Computed values

| formula | system | method | remark | vacuum level step across the film (positive-polarization side minus negative-polarization side) [eV] |
|---|---|---|---|---|
| polar o-phase (Pca21) HfO2 (111) film with 5 layers of metal ions and vacuum on both sides | polar axis c, with 2 × (O replaced by NH) on each face per 45 Å² cell | PBEsol on r2SCAN+rVV10 geometries | not checked against measurements; sensitive to the arrangement of H | -1.38 |
| polar o-phase (Pca21) Hf0.5Zr0.5O2 (001) film with 4 layers of metal ions and vacuum on both sides | polar axis c, Hf and Zr in alternate planes, with 2 H2O taken up on each face and 1 × (H⁺ taken off on the positive face and H⁺ added on the negative face) per 26 Å² cell | r2SCAN+rVV10 | not checked against measurements; sensitive to the arrangement of H | 0.41 |
| polar o-phase (Pca21) ZrO2 (111) film with 4 layers of metal ions and vacuum on both sides | polar axis c, with 1 × (OH⁻ added on the positive face and H⁺ added on the negative face) per 46 Å² cell | LDA on r2SCAN+rVV10 geometries | not checked against measurements; sensitive to the arrangement of H | 0.32 |